When Ni4CoFe2 [No. 44] is calculated with HSE06 (remark: doubtful: it includes the strain energy of another functional's geometry), the enthalpy of formation is -0.09 eV per atom.
When GaS2 [No. 2] is calculated with RPA@r2SCAN, the enthalpy of formation is -0.69 eV per atom.
We ran HSE06 on Sc4Ba3O9 [No. 148] (remark: doubtful: it includes the strain energy of another functional's geometry) and found that its enthalpy of formation is -3.41 eV per atom.
We ran optB86b-vdW on C18H10Cl2P2O4 [No. 14] (remark: doubtful: it includes the strain energy of another functional's geometry) and found that its enthalpy of formation is -0.15 eV per atom.
When FeCoPt2 [P4/mmm] is calculated with PET-OMat-S (machine-learned potential), the enthalpy of formation is -0.19 eV per atom.
When Nb2Ga [I4/mmm] is calculated with OFR2 (remark: doubtful: it includes the strain energy of another functional's geometry), the enthalpy of formation is -0.22 eV per atom.
Experimentally, Re3Si (phase not stated) has a formation enthalpy of -12.6 kcal/mol (298 K). When Re3Si [No. 223] is calculated with LAK, the enthalpy of formation is 0.21 eV per atom.
When Ti3Y4O12 [No. 148] is calculated with HSE06, the enthalpy of formation is -3.54 eV per atom.
We ran PET-OMat-S (machine-learned potential) on Cu2NiCo2 [No. 12] and found that its enthalpy of formation is 0.10 eV per atom.
When Zr2Ta2NbRu [C2/m] is calculated with BLYP (remark: doubtful: it includes the strain energy of another functional's geometry), the enthalpy of formation is -0.24 eV per atom.
We ran PET-MAD-S 1.6 (machine-learned potential) on Hf6N6TeS2 [No. 162] and found that its enthalpy of formation is -1.87 eV per atom.
When CuGaSeS [P-4] is calculated with r2SCAN, the enthalpy of formation is -0.64 eV per atom.